Computed values

formula; symmetry; case; theory; result
BaCF; C2/m; +1.2% isotropic strain within the (001) plane; DD-RSH-CAM; calculated bandgap 6.59 eV
CdZnSeTe; P3m1; -; DFT-r2SCAN; formation energy -0.64 eV per atom
Ta2NbMoP4; Pmm2; -; DFT-r2SCAN; electron-phonon resistivity at 300 K 24.0 μΩ·cm
SrZnP; C2/m; -; DFT-HSE06; formation energy -0.83 eV per atom